Calculated properties

Compound  Case  Theory  Remark  Result
Si(100)-2×1 fully covered by H–Si–Si–NH2 dimers with the same orientation along the row  reaction [C4H9S]* + MoO2Cl2 → Cl* + [C4H9S]MoO2Cl at a full inhibitor layer of butanethiol (bound by BuSH + NH2* → C4H9S* + NH3; 3.4 per nm²), 1.18 nm² cell, gas at 10 Pa  transition-state theory on HSE06-D3(BJ)//r²SCAN+rVV10  not checked against measurements; an unconfirmed saddle; with estimated vibrations  log10 of the site-normalized net reaction rate in s⁻¹ at 250 °C, with competing channels neglected -9.4; log10 of the site-normalized net reaction rate in s⁻¹ at 400 °C, with competing channels neglected -7.8; log10 of the site-normalized net reaction rate in s⁻¹ at 550 °C, with competing channels neglected -6.8
TiN(111) capped by 1 ML O in the next-layer N positions, with one in three O bearing H  reaction O-H* + Ru(C6H6)(chd) → O-Ru(C6H6)(chd·H)* (Ru(C6H6)(chd) = (benzene)(1,3-cyclohexadiene)ruthenium), 0.93 nm² cell, gas at 10 Pa  transition-state theory on r²SCAN+rVV10  this method missed its lab check on sticking probabilities; a lower path may exist; the product can fall back, so it assumes a further step that takes 1 s; the saddle may be that of another motion  log10 of the site-normalized net reaction rate in s⁻¹ at 150 °C, with competing channels neglected -9.3; log10 of the site-normalized net reaction rate in s⁻¹ at 250 °C, with competing channels neglected -10.2; log10 of the site-normalized net reaction rate in s⁻¹ at 350 °C, with competing channels neglected -10.9; log10 of the site-normalized net reaction rate in s⁻¹ at 450 °C, with competing channels neglected -11.4
a-Al2O3 (7.2 OH/nm²)  reaction O-H* + InCp → O-In* + CpH (InCp = (cyclopentadienyl)indium) at a full inhibitor layer of aniline (bound by aniline + OH* → C6H6N* + H2O; 4.5 per nm²), 1.11 nm² cell, gas at 10 Pa  transition-state theory on r²SCAN+rVV10  not checked against measurements; one patch of a glass that a learned potential made; the slab has a lower form; with estimated vibrations  log10 of the site-normalized net reaction rate in s⁻¹ at 150 °C, with competing channels neglected -18.6; log10 of the site-normalized net reaction rate in s⁻¹ at 250 °C, with competing channels neglected -15.0; log10 of the site-normalized net reaction rate in s⁻¹ at 350 °C, with competing channels neglected -12.5
clean (111) facet of Cu  reaction Ru(EtCp)(dmpd) → C14H19Ru* + H* (by C-H scission; Ru(EtCp)(dmpd) = (2,4-dimethylpentadienyl)(ethylcyclopentadienyl)ruthenium) at a full inhibitor layer of acetylacetone (enol) (bound by Hacac → C5H7O2* + ½ H2; 2.7 per nm²), 1.48 nm² cell, gas at 10 Pa  transition-state theory on rev-vdW-DF2//r²SCAN+rVV10  not checked against measurements; an unconfirmed saddle; assumes that the H is carried off; the inhibitors move aside, over an unknown barrier; with estimated vibrations  log10 of the site-normalized net reaction rate in s⁻¹ at 150 °C, with competing channels neglected -21.3; log10 of the site-normalized net reaction rate in s⁻¹ at 250 °C, with competing channels neglected -17.5; log10 of the site-normalized net reaction rate in s⁻¹ at 350 °C, with competing channels neglected -14.8
amorphous TiO2 with 4.1 OH per nm², carrying the product of O-H* + Mo(NtBu)2(NMe2)2 → O-Mo(NtBu)2(NMe2)* + HNMe2  reaction Mo(NtBu)2(NMe2)* + H2 → MoH(NtBu)2* + HNMe2 (with further changes of bonds), 1.46 nm² cell, gas at 10 Pa  transition-state theory on ωB97M-V//r²SCAN+rVV10  not checked against measurements; one patch of a glass that a learned potential made; other bonds change too; the precursor's own reaction is doubtful  log10 of the site-normalized net reaction rate in s⁻¹ at 150 °C, with competing channels neglected -1.4; log10 of the site-normalized net reaction rate in s⁻¹ at 250 °C, with competing channels neglected -0.7; log10 of the site-normalized net reaction rate in s⁻¹ at 350 °C, with competing channels neglected -0.3; log10 of the site-normalized net reaction rate in s⁻¹ at 450 °C, with competing channels neglected 0.0
w-CoO(0001) with a bridging OH density of 5.7 × 10¹⁴ cm⁻² (Co native oxide model)  reaction O-H* + Ru(tmm)(CO)3 → O-Ru(CO)3(tmm·H)* (Ru(tmm)(CO)3 = tricarbonyl(trimethylenemethane)ruthenium) at a full inhibitor layer of aniline (bound by aniline + OH* → C6H6N* + H2O; 3.6 per nm²), less one molecule per cell,, 1.40 nm² cell, gas at 10 Pa  transition-state theory on HSE06-D3(BJ)//r²SCAN+rVV10  not checked against measurements; a higher saddle may lie on the way; an unconfirmed saddle; other bonds change too; the product can fall back, so it assumes a further step that takes 1 s; with estimated vibrations  log10 of the site-normalized net reaction rate in s⁻¹ at 150 °C, with competing channels neglected -14.6; log10 of the site-normalized net reaction rate in s⁻¹ at 250 °C, with competing channels neglected -14.4; log10 of the site-normalized net reaction rate in s⁻¹ at 350 °C, with competing channels neglected -14.3
amorphous Si3N4 with 4.3 NH2 and 4.3 NH per nm²  reaction [C6H5O]* + Hf(NMe2)4 → NMe2* + [C6H5O]Hf(NMe2)3 (Hf(NMe2)4 = tetrakis(dimethylamido)hafnium) at a full inhibitor layer of phenol (bound by phenol → C6H5O* + H*; 1.7 per nm²), 1.16 nm² cell, gas at 10 Pa  transition-state theory on ωB97M-V//r²SCAN+rVV10  not checked against measurements; from a constrained structure, not a true saddle; its edge-sharing tetrahedra may be unusually reactive; one patch of a glass that a learned potential made; the slab has a lower form; with estimated vibrations  log10 of the site-normalized net reaction rate in s⁻¹ at 150 °C, with competing channels neglected -12.0; log10 of the site-normalized net reaction rate in s⁻¹ at 250 °C, with competing channels neglected -10.6; log10 of the site-normalized net reaction rate in s⁻¹ at 350 °C, with competing channels neglected -9.7
a-SiO2 (4.1 OH/nm²)  reaction O-H* + Ru(tmm)(CO)3 → O-Ru(CO)3(tmm·H)* (Ru(tmm)(CO)3 = tricarbonyl(trimethylenemethane)ruthenium) at a full inhibitor layer of (dimethylamino)dimethyl(octyl)silane (bound by SiMe2(nOct)(NMe2) + H* → SiC10H23* + C2H7N; 2.8 per nm²), less one molecule per cell,, 1.45 nm² cell, gas at 10 Pa  transition-state theory on r²SCAN+rVV10  not checked against measurements; one patch of a glass that a learned potential made; the product can fall back, so it assumes a further step that takes 1 s; the reference layer relaxed to a lower form; the slab has a lower form; with estimated vibrations  log10 of the site-normalized net reaction rate in s⁻¹ at 150 °C, with competing channels neglected -13.8; log10 of the site-normalized net reaction rate in s⁻¹ at 250 °C, with competing channels neglected -11.8; log10 of the site-normalized net reaction rate in s⁻¹ at 350 °C, with competing channels neglected -12.0